Computed values

r2SCAN+D3(BJ) predicts that monoclinic In$_{2}$GaAlSb$_{3}$P [Cm] (remark: doubtful: the gap is so narrow that the bands may be inverted) has an average electron effective mass of 0.04 m₀.
AM05+U predicts that tetragonal Na$_{2}$ZnSnSe$_{4}$ [I$\bar{4}$2m] has an average electron effective mass of 0.19 m₀.
rVV10 predicts that monoclinic RhAlCl$_{6}$ [C2] (remark: doubtful) has an average electron effective mass of 3.72 m₀.
GGA-PBEsol gives orthorhombic BaCdF$_{4}$ [Cmc2$_{1}$] an average electron effective mass of 0.57 m₀.
SOGGA11 predicts that BaTiP2O8 [P-3m1] (remark: doubtful) has an average electron effective mass of 1.45 m₀.
HISS+SOC gives orthorhombic Cu$_{2}$CdSnS$_{2}$Se$_{2}$ [Fmm2] an average electron effective mass of 0.15 m₀.
vdW-DF3-opt2 gives Nb3ReS8 [R3m] (remark: doubtful: the gap is so narrow that the bands may be inverted) an average electron effective mass of 1.35 m₀.
r2SCAN-L predicts that BaSrMoWO8 [I-4m2] has an average electron effective mass of 1.37 m₀.